Calculations on antipolar o-ZrO2 (Pbca) with Ti substituted at 6.25% of the cation sites (-2% biaxial strain relative to the polar phase's (111) plane, lowest-energy orientation for this phase, one Zr30Ti2O64 SQS cell) with HSE06 on r2SCAN+rVV10 geometries (remark: not checked against measurements) yield a highest occupied energy level vs. that of the ferroelectric Pca2_1 film, aligned on the anions of -0.11 eV and a CBM relative to the polar Pca21 film's CBM, anion-aligned of -0.12 eV. With HSE06 on r2SCAN+rVV10 geometries, we obtain for tetragonal (P42/nmc) ZrO2:Gd with Gd at a cation-site fraction of 6.25% and compensating V_O at an O-site fraction of 1.56% (0% biaxial strain relative to the polar phase's (001) plane, lowest-energy orientation for this phase, one Zr30Gd2O63 SQS cell) (remark: not checked against measurements; 4f levels left out) a highest occupied energy level vs. that of the ferroelectric Pca2_1 film, aligned on the anions of -0.13 eV and a CBM relative to the polar Pca21 film's CBM, anion-aligned of 0.46 eV. Calculations on Hf0.5Zr0.5O2 (Pbcn, SG 60) with cerium at 6.25% of cation sites (0% biaxial strain relative to the polar phase's (001) plane, lowest-energy orientation for this phase, one Hf15Zr15Ce2O64 SQS cell) with HSE06 on r2SCAN+rVV10 geometries (remark: not checked against measurements) yield a highest occupied energy level vs. that of the ferroelectric Pca2_1 film, aligned on the anions of -0.32 eV and a CBM relative to the polar Pca21 film's CBM, anion-aligned of -0.21 eV. Calculations on ZrO2:Sc (6.25 cat%) in the monoclinic P21/c phase with compensating V_O on 1.56% of sites (+3% biaxial strain relative to the polar phase's (111) plane, lowest-energy orientation for this phase, one Zr30Sc2O63 SQS cell) with HSE06 on r2SCAN+rVV10 geometries (remark: not checked against measurements; the polar phase is strongly distorted) yield a highest occupied energy level vs. that of the ferroelectric Pca2_1 film, aligned on the anions of -0.19 eV and a CBM relative to the polar Pca21 film's CBM, anion-aligned of -0.27 eV. Calculations on m-phase HfO2 (P21/c) with a cerium content of 6.25% of all cations (-1% biaxial strain relative to the polar phase's (001) plane, lowest-energy orientation for this phase, one Hf30Ce2O64 SQS cell) with HSE06 on r2SCAN+rVV10 geometries (remark: not checked against measurements) yield a highest occupied energy level vs. that of the ferroelectric Pca2_1 film, aligned on the anions of -0.07 eV and a CBM relative to the polar Pca21 film's CBM, anion-aligned of 0.09 eV. With HSE06 on r2SCAN+rVV10 geometries, we obtain for monoclinic ZrO2 (P21/c) (coherent with the (111) plane of the polar phase at +2% biaxial strain, in its own most stable orientation) (remark: not checked against measurements) a highest occupied energy level vs. that of the ferroelectric Pca2_1 film, aligned on the anions of -0.21 eV and a CBM relative to the polar Pca21 film's CBM, anion-aligned of -0.20 eV. With HSE06 on r2SCAN+rVV10 geometries, we obtain for Hf0.5Zr0.5O2:Mg (3.12 cat%) in the monoclinic P21/c phase with compensating V_O on 1.56% of sites (-1% biaxial strain relative to the polar phase's (111) plane, lowest-energy orientation for this phase, one Zr16Hf15MgO63 SQS cell) (remark: not checked against measurements; the monoclinic phase is strongly distorted) a highest occupied energy level vs. that of the ferroelectric Pca2_1 film, aligned on the anions of -0.06 eV and a CBM relative to the polar Pca21 film's CBM, anion-aligned of 0.18 eV. With HSE06 on r2SCAN+rVV10 geometries, we obtain for polar orthorhombic (Pca21) ZrO2 with Ca on 3.12% of the cation sites and compensating vacancies on 1.56% of the O sites (clamped to the polar phase's (111) plane at +2% biaxial strain, in its own lowest orientation, one quasi-random Zr31CaO63 cell) (remark: not checked against measurements) a highest occupied energy level vs. that of the ferroelectric Pca2_1 film, aligned on the anions of 0.00 eV and a CBM relative to the polar Pca21 film's CBM, anion-aligned of 0.00 eV. Calculations on Hf0.5Zr0.5O2:La (6.25 cat%) in the monoclinic P21/c phase with compensating V_O on 1.56% of sites (+2% biaxial strain relative to the polar phase's (111) plane, lowest-energy orientation for this phase, one Hf15Zr15La2O63 SQS cell) with HSE06 on r2SCAN+rVV10 geometries (remark: not checked against measurements) yield a highest occupied energy level vs. that of the ferroelectric Pca2_1 film, aligned on the anions of -0.07 eV and a CBM relative to the polar Pca21 film's CBM, anion-aligned of -0.03 eV. Calculations on non-polar orthorhombic (Pbcn) HfO2 (clamped to the polar phase's (101) plane at +2% biaxial strain, in its own lowest orientation) with HSE06 on r2SCAN+rVV10 geometries (remark: not checked against measurements) yield a highest occupied energy level vs. that of the ferroelectric Pca2_1 film, aligned on the anions of -0.45 eV and a CBM relative to the polar Pca21 film's CBM, anion-aligned of 0.25 eV. Calculations on Ba-doped orthorhombic Pbcn HfO2 with 3.12% of cation sites doped and charge-compensating O vacancies on 1.56% of O sites (-2% biaxial strain relative to the polar phase's (001) plane, lowest-energy orientation for this phase, one Hf31BaO63 SQS cell) with HSE06 on r2SCAN+rVV10 geometries (remark: not checked against measurements) yield a highest occupied energy level vs. that of the ferroelectric Pca2_1 film, aligned on the anions of -0.33 eV and a CBM relative to the polar Pca21 film's CBM, anion-aligned of -0.38 eV. With HSE06 on r2SCAN+rVV10 geometries, we obtain for polar orthorhombic (Pca21) ZrO2 with Al on 6.25% of the cation sites and compensating vacancies on 1.56% of the O sites (clamped to the polar phase's (111) plane at 0% biaxial strain, in its own lowest orientation, one quasi-random Zr30Al2O63 cell) (remark: not checked against measurements) a highest occupied energy level vs. that of the ferroelectric Pca2_1 film, aligned on the anions of 0.00 eV and a CBM relative to the polar Pca21 film's CBM, anion-aligned of 0.00 eV. Calculations on non-polar orthorhombic (Pbcn) Hf0.5Zr0.5O2 with Sc on 6.25% of the cation sites and compensating vacancies on 1.56% of the O sites (clamped to the polar phase's (001) plane at -3% biaxial strain, in its own lowest orientation, one quasi-random Hf15Zr15Sc2O63 cell) with HSE06 on r2SCAN+rVV10 geometries (remark: not checked against measurements) yield a highest occupied energy level vs. that of the ferroelectric Pca2_1 film, aligned on the anions of -0.43 eV and a CBM relative to the polar Pca21 film's CBM, anion-aligned of -0.19 eV.